| Crystal | Space group | System | Method | Result |
|---|---|---|---|---|
| Ag7In | Pmmm | on the lattice of Ag7Al | LDA | density of states within about 0.2 eV of the Fermi level 0.268 states/eV per atom |
| Ag5 Cu1 O2 Te1 | #123 | - | MN15-L | density of states within about 0.2 eV of the Fermi level 0.101 states/eV per atom |
| Mn1 Pt7 Si2 | #139 | - | PBEsol | density of states within about 0.2 eV of the Fermi level 0.439 states/eV per atom; spin polarisation near the Fermi level 9.70 %; largest spin moment on one atom 3.756 μB; magnetocrystalline anisotropy (positive for an easy axis) -0.276 meV/atom; magnetocrystalline anisotropy per volume (positive for an easy axis) -2.941 MJ/m³; orbital moment of the most magnetic element 0.028 μB |
| NiIn4 | I41/amd | on the lattice of AuIn4 | PBEsol | density of states within about 0.2 eV of the Fermi level 0.488 states/eV per atom |